Calculated properties

compound, space group, system, method, remark, result
ZrMn2B2(100) slab, No. 139, film thickness 6.7 Å, SevenNet-0 (machine-learned potential), -, surface energy σ 2.72 J/m2
In6NPAs4, No. 5, "point defect Fe_In (site 3 of 3), 1 of 24 replaced", r2SCAN meta-GGA, -, lattice parameter a 5.873 Å; lattice constant b 17.47 Å; unit cell dimension c 5.876 Å; mean nearest-neighbor distance dNN of the dopant site 1.987 Å; relative change in mean atomic volume -1.127 %
YZn2Ga2, I4/mmm, -, vdW-DF3-opt2, -, "near-Fermi-level density of states (DOS, window half-width ≈ 0.2 eV) 0.245 states/eV per atom"
Ga5Sb3Se3, No. 25, -, DFT (PBEsol), -, formation energy from the elements -0.28 eV atom⁻¹
AuCuSi, No. 216, -, BEEF-vdW, doubtful, "near-Fermi-level density of states (DOS, window half-width ≈ 0.4 eV) 0.392 states/eV per atom"
ZnCdSi2As4, I-4, -, SevenNet-l3i5 (machine-learned potential), -, volume per atom 23.6 Å³/atom
Nb2Sn3S6Se4, No. 8, "2D sheet, 1L nanosheet", DFT-LDA, doubtful: the gap is so narrow that the bands may be crossed or inverted, calculated min. direct gap 0.307 eV
Ti5Si3O, P63/mcm, "Zr substituting for Ti (8-fold site), 3.33% Zr", MS-B86bl, -, "near-Fermi-level density of states (DOS, window half-width ≈ 0.4 eV) 0.516 states/eV per atom"
LiNbO3-type LiReO3(11-20) slab, -, film thickness 10.1 Å, HSE06 hybrid DFT, -, workfunction 4.94 eV
ZrAuGe2, No. 12, "point defect Cd_Au, 1 of 8 replaced", HSE06 hybrid DFT, -, "near-Fermi-level density of states (DOS, window half-width ≈ 0.4 eV) 0.352 states/eV per atom"
BaPd2Ag4, I4/mmm, "(100) surface, 7.0 Å film", r2SCAN meta-GGA, -, average nearest-neighbour interatomic distance 2.824 Å; film thickness measured between the outermost atomic centers 6.215 Å; shortest interatomic contact 2.745 Å
BeCdSe2, No. 122, "neutral point defect V_Be, 32-atom simulation cell", HSE06 hybrid DFT, -, calculated largest gap near EF 2.447 eV; calculated energy gap between occupied and unoccupied states 0.000 eV
ordered PbSe0.625Te0.375, No. 10, -, rev-vdW-DF2, -, calculated energy gap between occupied and unoccupied states 0.198 eV
ordered Cd0.2Zn0.8Te, No. 8, -, vdW-DF-cx, doubtful: it includes the strain energy of another functional's geometry, formation energy from the elements -0.28 eV atom⁻¹
VMo4(100) slab, No. 12, film thickness 18.9 Å, MS-PBEl, -, "near-Fermi-level density of states (DOS, window half-width ≈ 0.2 eV) 0.655 states/eV per atom"
Pd10Au2InBi3, Pmmm, -, DFT (PBEsol), -, "E_mix (ref. Pd5AuIn2 and Pd5AuBi2, both I4/mmm) -13.93 meV per atom"
Ag2GaBS4(100) slab, No. 82, film thickness 13.7 Å, PET-MAD-S 1.6 (machine-learned potential), -, surface energy σ 0.69 J/m2
calcium orthostannate, No. 55, "point defect As_O (4-fold site), 1 of 16 replaced", r²SCAN+rVV10, -, total spin magnetic moment of the cell 1 μ_B; maximum site-projected spin moment 0.482 μ_B
Ti3Nb3C2N4, No. 6, -, DFT (PBEsol), -, "near-Fermi-level density of states (DOS, window half-width ≈ 0.4 eV) 0.392 states/eV per atom"
Ba2CdAsBi(110) slab, No. 36, film thickness 13.7 Å, HISS, -, calculated min. direct gap 0.968 eV
HfZr4BN4, No. 8, -, SCAN+rVV10, doubtful: it includes the strain energy of another functional's geometry, formation energy from the elements -1.81 eV atom⁻¹
WMoRh2Co4, Amm2, -, DFT (PBEsol), -, "near-Fermi-level density of states (DOS, window half-width ≈ 0.4 eV) 0.829 states/eV per atom; spin polarization P close to the Fermi level -2.20 %; maximum site-projected spin moment 0.517 μ_B"
MnAl2, No. 70, "neutral point defect V_Mn, supercell size: 24 atoms, chemical potential limit: Al-rich", DFT (PBEsol), -, formation energy E_f 0.98 eV
KMgSbCl6(11-20) slab, No. 149, film thickness 13.4 Å, SCAN+rVV10, doubtful: it includes the strain energy of another functional's geometry, surface energy σ 0.24 J/m2